Calculated properties

optB86b-vdW run on MoN (P63/mmc), Lu_Mo (site 1 of 2), substituted fraction x = 1/16 finished: density of states within about 0.4 eV of the Fermi level = 0.414 states/eV per atom
PBEsol run on Cr3B2 (P4/mbm) finished: density of states within about 0.2 eV of the Fermi level = 0.765 states/eV per atom, shear modulus (Hill average) = 217.4 GPa, Young's modulus (Hill average) = 532.2 GPa, elastic constant C11 = 623.7 GPa, elastic constant C12 = 165.8 GPa, elastic constant C13 = 192.1 GPa
r²SCAN run on CdO (I4/mcm), (101) slab, 8.0 Å slab finished: surface energy = 0.78 J/m²; vs experiment: CdO (Fm-3m): mean surface energy 0.5 J/m² (rough surface enthalpy from heat of dissolution of powder, heat of solution calorimetry)
PBEsol run on In3Sn3GaBi (Pmm2) finished: mean distance from Sn to its 12 nearest neighbours = 3.344 Å